| Crystal | Space group | System | Theory | Remark | Electron affinity [eV] |
|---|---|---|---|---|---|
| Cs2CaI4 | I4/mmm | (100) surface, 15.1 Å film | DFT-PBEsol | - | 1.8 |
| Mo3S2Se3Te | Cm | sheet, 2 layers | r²SCAN+D3(BJ) | doubtful | 3.6 |
| ScSeS | C2/m, no. 12 | (110) face, slab thickness = 14.5 Å | DFT (LDA) | - | 3.7 |
| KLuO2 | R-3m, no. 166 | (11-20) face, slab thickness = 8.4 Å | hybrid DFT (HSE06) | - | 1.1 |
| KAuBr3 | C2/m, no. 12 | (100) face, slab thickness = 16.2 Å | HISS | - | 5.1 |
| Ra2Si | Fm-3m, no. 225 | (111) face, slab thickness = 9.3 Å | HLE17 | - | 2.0 |
| BaPdS2 | - | thin film exposing the (110) face, ~11 Å thick, outermost Ba replaced by Sr | DFT (r2SCAN) | - | 3.2 |
| In4AlP4As | I-4m2 | (100) surface, 4.1 Å film | optPBE-vdW | - | 3.8 |
| KSrBr3 | Cmcm, no. 63 | (110) face, slab thickness = 12.6 Å | DFT (r2SCAN) | - | 2.1 |
| CsTlO2 | R-3m | (11-20) surface, 7.1 Å film | WC | - | 2.4 |
| half-Heusler NbCoGe | - | (110) face, slab thickness = 10.0 Å | r²SCAN+rVV10 | - | 4.3 |
| Rb2HgGeSe4 | I-4, no. 82 | (100) face, slab thickness = 7.7 Å | DFT (r2SCAN) | - | 3.6 |